First-principles data

Task: estimate the HSE06 result for N on O's site next to N on O's site in α-quartz GeO2 (P3121) (in its lowest form at each charge) (remark: the pair may not be bound; its two charges lie on unlike sites or axes; not checked against measurements).
Answer: (0/-2) level relative to the valence band maximum 4.26 eV, pressure coefficient of the (0/-2) transition level relative to the valence band maximum 84 meV/GPa and d(EC − ET)/dp, 0/-2 level -28 meV/GPa

Task: estimate the r2SCAN result for the Zn_Si-Cuᵢ complex in diamond cubic Si (#227) (spin state with total moment 1 μB for defect charge 0 and 0 μB for defect charge -1) (remark: this method missed its lab check).
Answer: (0/-1) level relative to the valence band maximum 0.22 eV and (0/-1) level's depth below the conduction band minimum 0.56 eV

Task: estimate the r2SCAN+rVV10 with HSE06 band edges result for Pd on Bi's site in rhombohedral Bi2Te3 (R-3m) (remark: spin-orbit coupling matters here, and is left out; less sure for a partly filled d or f shell; this method missed its lab check).
Answer: (0/-1) level relative to the valence band maximum 0.51 eV and (0/-1) level's depth below the conduction band minimum 0.33 eV

Task: estimate the HISS result for the Sc_Hf-Hᵢ complex in HfZrO₄ (#7) (spin-polarized, total moment 1 μB at charge state +1 and 0 μB at charge state 0, not the lowest-energy structure but a metastable one at charge state +1) (remark: the host itself traps this carrier about as well; this method missed its lab check).
Answer: (+1/0) level relative to the valence band maximum 1.03 eV and (+1/0) level's depth below the conduction band minimum 5.47 eV